| compound | space group | method | remark | result | experimental value |
|---|---|---|---|---|---|
| Gd₄GeI₆ | C2/c, monoclinic | r²SCAN+rVV10 | - | net magnetic moment μ 0.00 μB/atom | - |
| Zr₆TaIr₅ | Cmmm, orthorhombic | r²SCAN | - | DOS(EF) (with SOC) 0.57 per eV per atom; spin-orbit-corrected cohesive energy E_coh 6.82 eV per atom | - |
| Mn2GeS4 | Pnma | r²SCAN | - | ∂Eg/∂p -49.6 meV/GPa; computed volume deformation potential of the band gap aV 2.92 eV; computed direct-gap volume deformation potential aV 3.10 eV; fractional change in magnetic moment per fractional change in volume 0.18; bulk modulus B 59.0 GPa | - |
| K₂TlBiF₆ | R3, rhombohedral | r²SCAN | - | ⟨V_Bader⟩(K) 20.7 Å3; ⟨V_Bader⟩(Tl) 31.9 Å3; ⟨V_Bader⟩(Bi) 19.9 Å3; ⟨V_Bader⟩(F) 18.0 Å3 | - |
| Ba₃CaP₂N₆ | P3̄m1, trigonal | r²SCAN | - | m* of holes parallel to the (001) plane 0.69 m0; hole mass parallel to the c-axis 13 m0 | - |
| bismuth telluride | P3̄m1, trigonal | r²SCAN + SOC | - | r2SCAN band gap with spin-orbit coupling 0.10 eV | Bi2Te3 (phase not stated): band gap 0.15 eV (approximate value) |
| MgIn₂Al | P4mm, tetragonal | r²SCAN | - | ΔHf 0.04 eV per atom | - |
| PrCuCd | P6̄2m, hexagonal | r²SCAN | - | avg. Bader charge (Pr) 1.36 e; avg. Bader charge (Cu) -0.87 e; avg. Bader charge (Cd) -0.49 e | - |
| Rb4EuI6 | R-3c | r²SCAN+rVV10 | - | magnetization 0.16 T | - |
| Gd(TeO3)F | P21/m | r²SCAN | - | electron effective mass along b 1.1 m0; electron effective mass along an axis tilted 25 degrees from [101] 1.2 m0; conduction-band effective mass along the [101̄] axis 4.1 m0 | - |
| Na₂BaPu₂O₇ | I4/mmm, tetragonal | r²SCAN shifted to the HSE06 gap | - | n∞ 2.05; ion-clamped dielectric constant 4.22; RI at 589 nm 2.13; long-wavelength refractive-index anisotropy 0.034; optical anisotropy Δn (589 nm) 0.030; photon energy hν at the 1 per micron onset of direct absorption 3.14 eV | - |
| CsNaZnS₂ | C2/c, monoclinic | HSE | - | computed band-gap energy 3.66 eV | - |
| Pd₂AuTe₃ | P3̄m1, trigonal | r²SCAN | - | real part of the relative permittivity at 633 nm -12; imaginary part of the dielectric function at 633 nm 30 | - |
| YbAgGe | P6̄2m, hexagonal | r²SCAN | - | ⟨V_Bader⟩(Yb) 16.4 Å3; ⟨V_Bader⟩(Ag) 21.3 Å3; ⟨V_Bader⟩(Ge) 24.1 Å3 | - |
| TlFePuO6 | C2/c | r²SCAN+U | - | avg. Bader charge (Tl) 1.70 e; avg. Bader charge (Fe) 1.92 e; avg. Bader charge (Pu) 2.68 e; avg. Bader charge (O) -1.05 e | - |
| CaPd₂Si₃ | C2/m, monoclinic | r²SCAN | - | optical reflectivity R at 450 nm 48 %; optical reflectivity R at 550 nm 55 %; optical reflectivity R at 633 nm 58 %; optical reflectivity R at 650 nm 58 % | - |
| C₁₅H₁₀ClNO | P1̄, triclinic | r²SCAN+rVV10 | - | ∂Eg/∂p -103 meV/GPa; computed volume deformation potential of the band gap aV 1.29 eV; computed direct-gap volume deformation potential aV 1.27 eV; bulk modulus B 12.5 GPa | - |
| Pd₆AuSb | P6̄m2, hexagonal | r²SCAN | - | interband contribution to ε2 at 0.5 eV 141; interband contribution to ε2 at 0.75 eV 77; interband contribution to ε2 at 1 eV 57; interband contribution to ε2 at 1.25 eV 38; interband contribution to ε2 at 1.5 eV 25; interband contribution to ε2 at 2 eV 19 | - |
| 2H-VTe2 | P63/mmc | r²SCAN+rVV10 | - | magnitude of the V spin magnetic moment with spin-orbit coupling 1.37 μ_B | - |
| CsK₂OsBr₈ | P2/m, monoclinic | r²SCAN+rVV10 | - | EFG tensor eigenvalue Vzz for Cs 4.50 ×10²¹ V/m²; EFG asymmetry (Cs) 0.39; size of the Cs NMR quadrupolar coupling CQ 0.373 MHz; highest nuclear quadrupole resonance frequency of cesium 0.079 MHz; EFG tensor eigenvalue Vzz for K -1.19 ×10²¹ V/m²; EFG asymmetry (K) 0.31 | - |
| IrAsSe | Pbca, orthorhombic | r²SCAN | - | computed band-gap energy 1.42 eV | - |
| CrF4 | C2/c | r²SCAN+U+rVV10 | - | electron effective mass along b 25 m0; electron effective mass me* along the a direction 29 m0 | - |
| Ti₄NbC₄ | I4/m, tetragonal | r²SCAN | metallic, and in good metals electrons carry most of the heat | electronic thermal conductivity LσT at 300 K (Wiedemann–Franz) 23 W/(m·K); B/G 1.40; longitudinal wave speed cL 9.01 km/s; shear wave velocity 5.45 km/s; average acoustic velocity 6.03 km/s; ΘD 795 K; minimum lattice thermal conductivity κ_min 2.2 W/(m·K) | - |
| CaTi2O5 | Cmcm | r²SCAN shifted to the HSE06 gap | - | refractive index at 589 nm for light polarized along a 1.82; refractive index n along [010] at λ = 589 nm 2.01; RI at 589 nm (along c) 1.84 | - |